Calculated properties

- LaYGa2O6 in Pmc2_1, No. 26: r2SCAN shifted to the HSE06 gap refractive index along the a axis at 589 nm 2.04, real part of the refractive index for E ∥ b at 589 nm 2.06, c-axis refractive index at 589 nm 2.05
- C12H10O2 in P-1, No. 2: r2SCAN+rVV10 shifted to the HSE06 gap refractive index at 589 nm for light polarized at 21° to b 1.57, RI at 589 nm (27° from the c axis) 1.92, n (λ = 589 nm, E at 41° to a) 2.08
- K2H2Po in C2/c, No. 15: r2SCAN+rVV10 shifted to the HSE06 gap n (λ = 589 nm, E at 33° to a) 2.07, real part of the refractive index for E ∥ b at 589 nm 2.12, RI at 589 nm (53° from the c axis) 2.13
- SrYCuS3 in P21/m: r2SCAN shifted to the HSE06 gap n (λ = 589 nm, E at 36° to a) 2.42, real part of the refractive index for E ∥ b at 589 nm 2.52, RI at 589 nm (50° from the c axis) 2.58
- Tm2O2(CN2) in P-3m1: r2SCAN shifted to the HSE06 gap refractive index perpendicular to the c axis at 589 nm 1.85, c-axis refractive index at 589 nm 2.22
- Tl3Mn2PdCl9 in P-3m1: r2SCAN+U+rVV10 shifted to the HSE06 gap refractive index perpendicular to the c axis at 589 nm 2.35, c-axis refractive index at 589 nm 2.28
- TlLa2AgS4 in Cmcm, No. 63: r2SCAN+rVV10 shifted to the HSE06 gap refractive index along the a axis at 589 nm 2.75, real part of the refractive index for E ∥ b at 589 nm 2.70, c-axis refractive index at 589 nm 2.70
- K2CdPb in Cmcm, No. 63: r2SCAN shifted to the HSE06 gap refractive index along the a axis at 589 nm 2.11, real part of the refractive index for E ∥ b at 589 nm 3.16, c-axis refractive index at 589 nm 3.16
- LiCuBr2 in I-42d, No. 122: r2SCAN shifted to the HSE06 gap refractive index perpendicular to the c axis at 589 nm 1.87, c-axis refractive index at 589 nm 1.89
- cadmium selenide in P6_3mc, No. 186: r2SCAN+rVV10 shifted to the HSE06 gap refractive index perpendicular to the c axis at 589 nm 2.67, c-axis refractive index at 589 nm 2.68; vs experiment: CdSe (hexagonal, 6mm, P63mc): refractive index 2.6607 (single crystal, at 800 nm, along c); CdSe (wurtzite, P63mc): refractive index 2.5 (in the basal plane, 298 K, average between LO phonon and gap (n infinity))
- Li3Zn2SbO6 in C2/m, No. 12: r2SCAN shifted to the HSE06 gap index of refraction at 589 nm for light polarized perpendicular to the ab-plane 1.84, real part of the refractive index for E ∥ b at 589 nm 1.89, refractive index along the a axis at 589 nm 1.89
- Cs2CaPaSe4 in P2/m, No. 10: r2SCAN+rVV10 shifted to the HSE06 gap RI at 589 nm (41° from the c axis) 2.18, real part of the refractive index for E ∥ b at 589 nm 2.25, n (λ = 589 nm, E at 24° to a) 2.29
- K3Tl5Br8 in R-3m, No. 166: r2SCAN shifted to the HSE06 gap + SOC refractive index perpendicular to the c axis at 589 nm 2.10, c-axis refractive index at 589 nm 2.11
- Nb2O2F3 in C2/c: r2SCAN shifted to the HSE06 gap RI at 589 nm (34° from the c axis) 1.78, real part of the refractive index for E ∥ b at 589 nm 1.91, n (λ = 589 nm, E at 55° to a) 3.44
- CsTlI2 in P4/mmm, No. 123: r2SCAN+rVV10 shifted to the HSE06 gap refractive index perpendicular to the c axis at 589 nm 2.25, c-axis refractive index at 589 nm 2.24
- Ba2ThHfO6 in I4/m, No. 87: r2SCAN shifted to the HSE06 gap refractive index perpendicular to the c axis at 589 nm 2.01, c-axis refractive index at 589 nm 2.03
- AcCo4O8 in C2/m: r2SCAN+U shifted to the HSE06 gap n (λ = 589 nm, E nearly ⊥ ab) 2.22, real part of the refractive index for E ∥ b at 589 nm 2.49, n (λ = 589 nm, E at 6° to a) 2.66
- Ca2MnWO6 in R3: r2SCAN+U shifted to the HSE06 gap refractive index perpendicular to the c axis at 589 nm 2.22, c-axis refractive index at 589 nm 2.19
- CuCoF4 in Cmmm, No. 65: r2SCAN+U shifted to the HSE06 gap refractive index along the a axis at 589 nm 1.56, real part of the refractive index for E ∥ b at 589 nm 1.60, c-axis refractive index at 589 nm 1.57
- potassium binoxalate in P2_1/c, No. 14: r2SCAN+rVV10 shifted to the HSE06 gap RI at 589 nm (36° from the c axis) 1.43, n (λ = 589 nm, E at 45° to a) 1.59, real part of the refractive index for E ∥ b at 589 nm 1.72
- KHf2N3 in Cmcm, No. 63: r2SCAN shifted to the HSE06 gap refractive index along the a axis at 589 nm 2.57, real part of the refractive index for E ∥ b at 589 nm 2.50, c-axis refractive index at 589 nm 2.85
- ThFeAsN in P4/nmm, No. 129: r2SCAN shifted to the HSE06 gap refractive index perpendicular to the c axis at 589 nm 4.96, c-axis refractive index at 589 nm 3.77
- Rb2GeB4O9 in P2_1, No. 4: r2SCAN shifted to the HSE06 gap real part of the refractive index for E ∥ b at 589 nm 1.55, RI at 589 nm (21° from the c axis) 1.57, n (λ = 589 nm, E at 21° to a) 1.58
- C2H6NO4RbS2 in P2_1/c, No. 14: r2SCAN+rVV10 shifted to the HSE06 gap n (λ = 589 nm, E at 20° to a) 1.59, real part of the refractive index for E ∥ b at 589 nm 1.60, RI at 589 nm (38° from the c axis) 1.61